| compound | space group | method | me* [m0] |
|---|---|---|---|
| calcium zinc oxide (Ca2ZnO3) | Cmc2_1 | GGA-PBEsol | 0.41 |